DFT results

Within PBE, PtNi₂ (001) [No. 71] (d_slab = 3.9 Å) is found to have a mean density of states in a window of roughly ±0.2 eV centred on EF of 1.786 states/eV per atom, a spin polarization around the Fermi energy of -72.10 % and a largest on-site spin moment of 0.889 μ_B.
The (100) surface of BaPtSi3 [I4mm] (4.4 Å film) was studied in WC (remark: doubtful), where its mean density of states in a window of roughly ±0.2 eV centred on EF equals 0.549 states/eV per atom.
Rh (311) (d_slab = 11.4 Å) was studied in BLYP, where its mean density of states in a window of roughly ±0.2 eV centred on EF equals 1.837 states/eV per atom.
Co₂PdNi [No. 47] was studied in r2SCAN, where its mean density of states in a window of roughly ±0.2 eV centred on EF equals 0.833 states/eV per atom, its mean Fermi speed equals 3.370 10⁵ m/s, its spin polarization around the Fermi energy equals -70.05 % and its largest on-site spin moment equals 2.000 μ_B.
NbSiAs [P4/nmm] was studied in PBE, where its mean density of states in a window of roughly ±0.2 eV centred on EF equals 0.209 states/eV per atom.
Within PBE, TiMo₂ (010) [No. 69] (d_slab = 4.6 Å) is found to have a mean density of states in a window of roughly ±0.2 eV centred on EF of 1.550 states/eV per atom.
Pt₂B (101̄0) [No. 194] (d_slab = 5.1 Å) was studied in PBE, where its mean density of states in a window of roughly ±0.2 eV centred on EF equals 0.468 states/eV per atom.
The (001) surface plane of rammelsbergite (NiAs₂) (d_slab = 8.9 Å) was studied in r2SCAN+rVV10, where its mean density of states in a window of roughly ±0.2 eV centred on EF equals 0.468 states/eV per atom.